First-principles data

Crystal  Symmetry  Case  Functional  Remark  Result
C on Ga's site with added H near the interface of Si3N4 on the polar faces of GaN  -  3.7 Å into the GaN from interface 1, the Ga face, (0001), of GaN against Si3N4  TASK  one site in one model; a metastable level in HSE06; the passivant doesn't stay bonded at the defect; the same calculation in HSE06 missed its lab check  transition level above valence band of GaN (+2/+1) 1.84 eV; transition level above valence band of GaN (+1/0) 1.41 eV
Si(100)-(2×1) passivated with one I per dimer atom (two per dimer)  -  etch step (*Si)2(*SiI)SiI + Br(g) → (*Si)2SiIBr + *SiI• (Br• breaking the Si-Si dimer bond), cell area 1.18 nm²  rev-vdW-DF2//r2SCAN+rVV10  not checked against measurements; includes the strain of a crowded layer; other bonds change too; without the halogen atom's spin-orbit coupling  reaction energy (from the separated reactants to the product, at the best site found) -0.13 eV
single Ni adatom on clean GaAs(110)  -  -  HSE06+D3(BJ)//r2SCAN+rVV10  the same calculation in r2SCAN+rVV10 missed its lab check on metal adatoms; the adatom is metastable, as it's lower once it enters or rearranges the surface  adsorption energy from the free atom (negative if bound) -1.856 eV
adsorbate-free cubic-phase TaN(100) with structural distortion  -  C atom (bonded to 3 H and C; one of 4 alike) of intact adsorbed Zr(NEtMe)4, 0.65 nm⁻² coverage  r2SCAN ΔSCF on r2SCAN+rVV10 geometries  its lab check passed, but had no case like this; the thin slab distorts; the surface is metastable, as it has a lower form; the slab is probably too thin, so it may be 0.4 eV off; the hole is probably overscreened in this small cell; a charge-transfer final state, so the main line may lie higher  core-level C 1s binding energy (from the Fermi level, calibrated to one measured line) 286.49 eV
3C-SiC crystal (F-43m) with 1.5×10²¹ lead atoms per cubic centimeter incorporated on 3.12% of its carbon sites  -  neutral dopants on a regular lattice, r2SCAN cell of the dopant-free crystal, SOC off  DFT (r2SCAN)  not checked against measurements  number of free carriers per dopant in the host's bands 0.00
gaseous NbPhF4⁻  -  doublet, anion of: tetrafluoro(phenyl)niobium  ωB97X-D3(BJ)  -  Nb-C distance (center to ligand) 2.182 Å; shortest Nb-F distance (center to ligand) 1.898 Å; longest Nb-F distance (center to ligand) 1.993 Å; smallest C-Nb-F angle 91 degrees; largest C-Nb-F angle 111 degrees; smallest F-Nb-F angle 90 degrees
monoclinic HfO2  P21/c  C on O's site next to a vacancy of O, on the O site with 4 Hf neighbours at a mean 2.20 Å and the O site with 4 Hf neighbours at a mean 2.20 Å, net spin 1 μB at charge -1 and 0 μB at charge -2, in a metastable form at charge -1  DD-r2SCAN + one-dimensional multiphonon theory with HSE06 coupling  such values missed their lab check badly, and real capture can be far faster  direct multiphonon capture cross-section at 300 K (electron capture at charge -1) 1.8e-18 cm²
amorphous InGaO_x (In/Ga = 1/1)  -  Ga atom (bonded to 5 O; 3.93 Å from the defect) at an O vacancy holding two H (charge 0; as two H on metals; the missing O was bonded to 2 In and 1 Ga; nearest metals Ga at 1.7 Å, In at 2.2 Å, In at 2.2 Å, In at 3.6 Å and Ga at 3.7 Å)  LAK on r2SCAN geometries  such values missed their lab check; a learned potential made the glass  quadrupole coupling C_Q of ⁷¹Ga 20.5 MHz
gaseous YH(NEtMe)2  -  name: bis(ethylmethylamido)hydridoyttrium  B2GP-PLYP-D3(BJ)//ωB97X-D3(BJ)  not checked against measurements  vertical ionization energy 7.65 eV; adiabatic ionization energy (the cation is rearranged) 6.95 eV; vertical electron affinity 0.17 eV; adiabatic electron affinity 0.48 eV; anion vertical detachment energy 0.71 eV
amorphous In-Zn oxide (In:Zn = 2:1)  -  O atom (bonded to 4 In at 2.18 to 2.26 Å), defect-free, quenched sample 4  LAK on r2SCAN geometries  such values missed their lab check; a learned potential made the glass  quadrupole coupling C_Q of ¹⁷O 1.79 MHz
pristine AlN (10-10) facet  -  C atom (bonded to H, 2 C and Co; one of 5 alike) of intact adsorbed CoCp(CO)2, 1.08 nm⁻² coverage  PBEsol ΔSCF on r2SCAN+rVV10 geometries  its lab check passed, but had no case like this  core-level C 1s binding energy (from the vacuum level of the adsorbate-free surface, calibrated to one measured line) 290.17 eV
amorphous Ga2O3  -  O atom (bonded to 3 Ga; 2.66 Å from the defect) at an O vacancy holding one H (charge +1; as H on metal; the missing O was bonded to 3 Ga; nearest metals Ga at 1.8 Å, Ga at 2.2 Å, Ga at 2.3 Å, Ga at 3.1 Å and Ga at 3.6 Å)  HSE06 on r2SCAN geometries  such values missed their lab check; a learned potential made the glass  quadrupole coupling C_Q of ¹⁷O 6.37 MHz
Ti5Si3  P63/mcm  H trapped at a vacancy of Si  RPBE on rescaled r2SCAN geometries  not checked against measurements  log10 of the vacancies per host atom needed to trap half of the H (100 °C) -5.6; log10 of the vacancies per host atom needed to trap half of the H (400 °C) -3.5; log10 of the vacancies per host atom needed to trap half of the H (800 °C) -2.5
OH-terminated α-cristobalite SiO2(101) with 4.9 single Si-OH groups per nm²  -  band of the bend of OH bonded to Si (mixed with the Si-O stretch of OH bonded to Si; motion of the slab's own bonds; the lower in wavenumber of 2 such; one mode per cell) at the reacting site after the step O-HfBr3* + H2O → O-HfBr2(OH)* + HBr (earlier: HfBr4 binds at O-H and loses Br as HBr), simulation cell of 1.6 nm²  DFT-PBEsol  not checked against measurements; the product may have lower forms; rough, from few k-points  infrared intensity (per cell, summed over both in-plane directions) 150 km/mol
gaseous Co(CO)(NO)(NMe3)⁺  -  doublet, cation of: carbonyl(nitrosyl)(trimethylamine)cobalt  ωB97X-D3(BJ)  -  Hirshfeld charge on the Co atom 0.30 e; Hirshfeld charge on the carbonyl ligand 0.18 e; Hirshfeld charge on the nitrosyl ligand 0.09 e; Hirshfeld charge on the trimethylamine ligand 0.43 e; Hirshfeld spin population on the Co atom 1.88; Hirshfeld spin population on the carbonyl ligand -0.01
Rh(CH2CHCH2)(CO)2(a) → Rh(CH2CHCH)(CO)2(a) + H(a) on the Rh(100) facet  -  -  harmonic transition-state theory on rev-vdW-DF2  this method missed its lab check on barriers; it probably has a faster way to split  log10 of the forward rate constant in s⁻¹ (200 °C) 10.6; log10 of the forward rate constant in s⁻¹ (300 °C) 11.0; log10 of the forward rate constant in s⁻¹ (400 °C) 11.4; log10 of the backward rate constant in s⁻¹ (300 °C, per site at unit coverages) 7.4; log10 of the reaction probability per collision from the gas (300 °C) 0.0
(CH3)2NNH2 adsorbed on Ru(0001) precovered with 5.9 CH3 per nm²  -  1.02 nm² cell  rev-vdW-DF2  -  shortest bond from adsorbate N to surface Ru 2.25 Å; longest C-N bond length within the adsorbate 1.46 Å; N-N bond length within the adsorbate 1.45 Å
reaction SiH3CH3* → CH3* + SiH3* on Si-terminated Mo3Si(110) precovered with 7.4 CH3 per nm²  -  A = 1.35 nm²  harmonic transition-state theory on optB88-vdW//rev-vdW-DF2  the same calculation in rev-vdW-DF2 missed its lab check on clean surfaces' barriers; the layer rearranges into a higher form than its reference, and a lower one may exist; the layer has a lower arrangement that the search missed  log10 of the forward rate constant in s⁻¹ (200 °C) 3.1; log10 of the forward rate constant in s⁻¹ (300 °C) 4.8; log10 of the forward rate constant in s⁻¹ (400 °C) 6.0
cubic In2O3  -  Se_O defect, spin magnetic moments of 1 and 0 μB in charge states +1 and 0, respectively  HSE06 + one-dimensional multiphonon theory  one charge is never the lowest (negative U); the host also self-traps holes; from an extrapolated curve; depends on where the coupling is taken; such values missed their lab check badly, and real capture can be far faster  direct multiphonon capture cross-section at 300 K (hole capture at charge 0) 1.4e-16 cm²; direct multiphonon capture cross-section at 150 K (hole capture at charge 0) 1e-16 cm²; direct multiphonon capture cross-section at 450 K (hole capture at charge 0) 2e-16 cm²; direct multiphonon capture coefficient at 300 K (hole capture at charge 0) 7.5e-10 cm³/s; activation energy of the capture cross-section near 300 K (hole capture at charge 0) 0.02 eV
ordered Hf0.5Zr0.5O2  No. 7  N_O–Si_Hf, polar orthorhombic phase, Hf and Zr in alternate (001) planes, charge +2, spin 1/2, on the O site with 2 Hf and 2 Zr at a mean 2.19 Å, about C1 symmetry, nucleus: N with 1 O at 1.36 Å, 1 Si at 1.81 Å and 1 Zr at 2.39 Å, part of the defect and with the most spin  DD-PBE0 on HSE06 geometries  -  isotropic ¹⁴N hyperfine coupling a 33.5 MHz; axial ¹⁴N hyperfine coupling b (A∥ = a + 2b) 37.8 MHz; net spin on the atom (in its Voronoi cell) 0.682 electrons
amorphous InGaO_x (In/Ga = 1/5)  -  Ga atom (bonded to 4 O; 2.62 Å from the defect) at an O vacancy holding two H (charge 0; as two H on metals; the missing O was bonded to 3 Ga; nearest metals Ga at 1.9 Å, Ga at 2.0 Å, Ga at 2.1 Å, Ga at 3.7 Å and Ga at 3.9 Å)  HSE06 on r2SCAN geometries  such values missed their lab check; a learned potential made the glass  quadrupole coupling C_Q of ⁷¹Ga 23.8 MHz
Ir  No. 225  randomly distributed substitutional Rh on Ir sites, N_defects/N_sites = 25.0/100  DFT-PBEsol  -  shortest distance from Rh to the nearest Rh 2.68 Å; shortest distance from Rh to the nearest Ir 2.67 Å; shortest distance from Ir to the nearest Ir 2.68 Å
amorphous GaZnO_x (Ga/Zn = 1/2)  -  H atom (neighbours Zn at 1.65 Å (which has 3 O), Zn at 1.71 Å (3 O); nearest O at 2.91 and 2.96 Å) at an O vacancy holding one H (charge 0; as H on metal; the missing O was bonded to 1 Ga and 2 Zn; nearest metals Zn at 1.7 Å, Ga at 1.9 Å, Zn at 2.3 Å, Zn at 3.2 Å and Zn at 3.4 Å)  HSE06 on r2SCAN geometries  a learned potential made the glass; it may ionize in a larger cell; this form is never the stable one in HSE06  net s spin on the atom (in its PAW sphere) 0.038 electrons
clean InN(10-10)  -  reaction Mg(C5H5)2(g) → MgC5H5* + C5H5* (dissociative adsorption; MgC5H5 goes to the N atom and C5H5 to the In atom) at two bonded surface atoms (bare In and bare N), 1.61 nm² cell  r2SCAN+rVV10  this method missed its lab check on barriers; a higher saddle may lie on the way; the saddle covers only a later part of the step; the saddle covers only part of the step; the saddle may be that of another motion  reverse barrier (from an intermediate) 0.11 eV